DFT results

PET-OMAD-S (machine-learned potential) gives bismuth indate (space group Pna2_1) (-1.6% uniaxial strain parallel to [010]) an E(ε) − E(0) of 1.397 meV per atom and a σ_uniaxial (tensile > 0) of -1.995 GPa.
SevenNet-l3i5+D3(BJ) (machine-learned potential) predicts that Mg6SSeTe4 (space group P3m1) (+3.38% shear deformation between [0001] and [11-20]) has an E(ε) − E(0) of 1.202 meV per atom and a stress in shear of 0.383 GPa.
PBEsol predicts that CuScSeTe (space group R3m) (-4.5% uniaxial strain along [11-20]) has an E(ε) − E(0) of 6.382 meV per atom and a σ_uniaxial (tensile > 0) of -1.584 GPa.
PET-MAD-S 1.6 (machine-learned potential) predicts that chalcopyrite copper aluminum disulfide ((001)-plane biaxial strain: -1%) has an E(ε) − E(0) of 1.029 meV per atom and an average in-plane normal stress (+ tensile, − compressive) of -0.901 GPa.
LDA gives BaSrCo4P8 (space group P4/mmm) ((001)-plane biaxial strain: +2%) (remark: doubtful) an E(ε) − E(0) of 9.268 meV per atom.
rigid-ion Morse (force field) predicts that 2H-ScCuO2 (space group P6_3/mmc) (+0.75% uniaxial strain parallel to [0001]) has an E(ε) − E(0) of 1.046 meV per atom and a σ_uniaxial (tensile > 0) of 3.483 GPa.
PBEsol predicts that bismuth(III) sulfide (space group Pccn) ((001)-plane biaxial strain: +1.6%) has an E(ε) − E(0) of 2.681 meV per atom and an average in-plane normal stress (+ tensile, − compressive) of 1.000 GPa.
PBEsol gives wurtzstannite Cu2HgGeS4 ((010)-plane biaxial strain: +0.75%) an E(ε) − E(0) of 0.810 meV per atom and an average in-plane normal stress (+ tensile, − compressive) of 0.970 GPa.
PET-MAD-S 1.6 (machine-learned potential) predicts that ordered In0.5Ga0.5Bi (space group C2/m) ((001)-plane biaxial strain: +1.6%) has an E(ε) − E(0) of 2.276 meV per atom and an average in-plane normal stress (+ tensile, − compressive) of 0.762 GPa.
MACE-MPA-0 (machine-learned potential) predicts that Ga4NAs3 (space group Cm) (+0.75% shear deformation between [010] and [100]) has an E(ε) − E(0) of 0.089 meV per atom and a stress in shear of 0.185 GPa.
PET-OMAD-S (machine-learned potential) gives Zr5Sb4 (space group P6_3/mcm) (-3% equibiaxial strain in (11-20), other strain components zero) an E(ε) − E(0) of 33.24 meV per atom and an average in-plane normal stress (+ tensile, − compressive) of -8.986 GPa.
PET-OMat-S (machine-learned potential) predicts that Ta2W3N5 (space group Amm2) ((001)-plane biaxial strain: +1%) has an E(ε) − E(0) of 4.761 meV per atom and an average in-plane normal stress (+ tensile, − compressive) of 6.931 GPa.
PBEsol predicts that KCN5O2 (space group Cc) ((001)-plane biaxial strain: -1.5%) has an E(ε) − E(0) of 0.750 meV per atom and an average in-plane normal stress (+ tensile, − compressive) of -0.363 GPa.
PET-OMat-S (machine-learned potential) gives TiAlO3 (space group Pnma) (+3% biaxial strain in the (001) plane) an E(ε) − E(0) of 18.63 meV per atom and an average in-plane normal stress (+ tensile, − compressive) of 9.977 GPa.
PET-MAD-S 1.6+D3(BJ) (machine-learned potential) predicts that ZrSn2S4Se2 (space group C2/m) (+3% biaxial strain in the (001) plane) has an E(ε) − E(0) of 17.52 meV per atom and an average in-plane normal stress (+ tensile, − compressive) of 3.775 GPa.
PET-OMat-S (machine-learned potential) predicts that ZnGaNO (space group Pca2_1) (+3% uniaxial strain parallel to [100]) has an E(ε) − E(0) of 6.622 meV per atom and a σ_uniaxial (tensile > 0) of 5.926 GPa.